First-principles data

1. tetragonal Ni<sub>2</sub>PtGa (P4/mmm, No. 123), spin-unpolarized: r2SCAN ρ<sub>calc</sub> 12.76 g/cm3, cohesive energy (E<sub>coh</sub>) 4.83 eV atom⁻¹, DOS(E<sub>F</sub>) 1.238 per eV per atom
2. monoclinic C<sub>2</sub>S<sub>4</sub>O<sub>6</sub>F<sub>4</sub> (P2<sub>1</sub>/c, No. 14): r2SCAN+rVV10 ρ<sub>calc</sub> 2.42 g/cm3, energy relative to the most stable decomposition products 517 meV per atom, cohesive energy (E<sub>coh</sub>) 3.82 eV atom⁻¹
3. rhombohedral HgCd<sub>4</sub>S<sub>5</sub> (R3m, No. 160): r2SCAN ρ<sub>calc</sub> 5.28 g/cm3, energy relative to the most stable decomposition products 10 meV per atom, cohesive energy (E<sub>coh</sub>) 2.64 eV atom⁻¹; vs experimental value: HgCd4S5 (phase not stated): density 5.492 g/cm³ (orthorhombic, calculated from X-ray cell)
4. tetragonal Sc<sub>5</sub>Ru<sub>4</sub>Pb (P4/mmm, No. 123): r2SCAN ρ<sub>calc</sub> 7.78 g/cm3, energy relative to the most stable decomposition products -1 meV per atom, cohesive energy (E<sub>coh</sub>) 5.39 eV atom⁻¹, DOS(E<sub>F</sub>) 0.41 per eV per atom
5. orthorhombic SrYScTe<sub>4</sub> (Pnma, No. 62): r2SCAN+rVV10 ρ<sub>calc</sub> 5.37 g/cm3, energy relative to the most stable decomposition products 1 meV per atom, cohesive energy (E<sub>coh</sub>) 4.63 eV atom⁻¹
6. tetragonal GaOF (P4<sub>1</sub>2<sub>1</sub>2, No. 92): r2SCAN ρ<sub>calc</sub> 5.20 g/cm3, energy relative to the most stable decomposition products 14 meV per atom, cohesive energy (E<sub>coh</sub>) 4.62 eV atom⁻¹
7. tetragonal AgZn<sub>2</sub>AlS<sub>4</sub> (I-42m, No. 121): r2SCAN ρ<sub>calc</sub> 4.01 g/cm3, energy relative to the most stable decomposition products 13 meV per atom, cohesive energy (E<sub>coh</sub>) 3.59 eV atom⁻¹
8. monoclinic ZrSnO<sub>4</sub> (P2/c, No. 13): r2SCAN ρ<sub>calc</sub> 6.21 g/cm3, energy relative to the most stable decomposition products 40 meV per atom, cohesive energy (E<sub>coh</sub>) 6.15 eV atom⁻¹
9. cubic scandium(III) oxide: r2SCAN ρ<sub>calc</sub> 3.85 g/cm3, energy relative to the most stable decomposition products -312 meV per atom, cohesive energy (E<sub>coh</sub>) 7.17 eV atom⁻¹; vs experimental value: density 3.864 g/cm³ (body-centred cubic), cohesive energy 7.07 eV per atom (heats of formation)
10. orthorhombic HfNb<sub>3</sub> (Immm, No. 71): r2SCAN ρ<sub>calc</sub> 10.02 g/cm3, energy relative to the most stable decomposition products 44 meV per atom, DOS(E<sub>F</sub>) 1.42 per eV per atom
11. cubic HfMn (Fd-3m, No. 227): r2SCAN ρ<sub>calc</sub> 11.03 g/cm3, energy relative to the most stable decomposition products 13 meV per atom, cohesive energy (E<sub>coh</sub>) 4.93 eV atom⁻¹, DOS(E<sub>F</sub>) 0.72 per eV per atom
12. rhombohedral Ru<sub>5</sub>ZnSi<sub>4</sub> (R-3m, No. 166): r2SCAN ρ<sub>calc</sub> 9.09 g/cm3, energy relative to the most stable decomposition products -13 meV per atom, cohesive energy (E<sub>coh</sub>) 5.75 eV atom⁻¹, DOS(E<sub>F</sub>) 0.25 per eV per atom
13. cubic Sc<sub>12</sub>Co<sub>6</sub>Sb (Im-3, No. 204): r2SCAN ρ<sub>calc</sub> 4.65 g/cm3, energy relative to the most stable decomposition products 42 meV per atom, cohesive energy (E<sub>coh</sub>) 4.46 eV atom⁻¹, DOS(E<sub>F</sub>) 0.50 per eV per atom
14. monoclinic Na<sub>2</sub>AlH<sub>5</sub> (C2/c, No. 15), spin-unpolarized: r2SCAN+rVV10 ρ<sub>calc</sub> 1.33 g/cm3, cohesive energy (E<sub>coh</sub>) 2.46 eV atom⁻¹
15. GeAs2Te4 (R-3m), no spin: r2SCAN+rVV10 ρ<sub>calc</sub> 6.22 g/cm3, cohesive energy (E<sub>coh</sub>) 2.88 eV atom⁻¹; vs experimental value: GeAs2Te4 (trigonal, R-3m): density 6.26 g/cm³ (X-ray density)
16. half-Heusler ZrCoBi: r2SCAN+rVV10 ρ<sub>calc</sub> 10.19 g/cm3, energy relative to the most stable decomposition products -93 meV per atom, cohesive energy (E<sub>coh</sub>) 4.94 eV atom⁻¹
17. YZr2N3 (P-3m1): r2SCAN ρ<sub>calc</sub> 6.80 g/cm3, energy relative to the most stable decomposition products 9 meV per atom, DOS(E<sub>F</sub>) 0.26 per eV per atom
18. monoclinic GePN<sub>3</sub> (P2<sub>1</sub>, No. 4): r2SCAN ρ<sub>calc</sub> 4.05 g/cm3, energy relative to the most stable decomposition products 24 meV per atom, cohesive energy (E<sub>coh</sub>) 4.60 eV atom⁻¹
19. tetragonal NiPd<sub>4</sub> (I4/mmm, No. 139): r2SCAN ρ<sub>calc</sub> 11.36 g/cm3, energy relative to the most stable decomposition products 2 meV per atom, cohesive energy (E<sub>coh</sub>) 4.23 eV atom⁻¹, DOS(E<sub>F</sub>) 0.95 per eV per atom
20. triclinic C<sub>6</sub>H<sub>3</sub>N<sub>2</sub>SBr (P-1, No. 2): r2SCAN+rVV10 ρ<sub>calc</sub> 2.18 g/cm3, energy relative to the most stable decomposition products 331 meV per atom, cohesive energy (E<sub>coh</sub>) 5.06 eV atom⁻¹
21. Ta5Ru6Cu (Immm): r2SCAN ρ<sub>calc</sub> 14.34 g/cm3, energy relative to the most stable decomposition products 6 meV per atom, cohesive energy (E<sub>coh</sub>) 7.17 eV atom⁻¹, DOS(E<sub>F</sub>) 0.55 per eV per atom
22. NaCl-type lanthanum mononitride: r2SCAN ρ<sub>calc</sub> 6.80 g/cm3, energy relative to the most stable decomposition products 12 meV per atom, cohesive energy (E<sub>coh</sub>) 5.88 eV atom⁻¹; vs experimental value: density 6.85 g/cm³, cohesive energy 1205 kJ/mol (heats of formation)
23. MgGa2SiAs4 (I-42m): r2SCAN+rVV10 ρ<sub>calc</sub> 4.46 g/cm3, energy relative to the most stable decomposition products 15 meV per atom, cohesive energy (E<sub>coh</sub>) 3.53 eV atom⁻¹
24. orthorhombic TaMoB<sub>2</sub> (Amm2, No. 38): r2SCAN ρ<sub>calc</sub> 11.53 g/cm3, energy relative to the most stable decomposition products -5 meV per atom, cohesive energy (E<sub>coh</sub>) 7.20 eV atom⁻¹, DOS(E<sub>F</sub>) 0.37 per eV per atom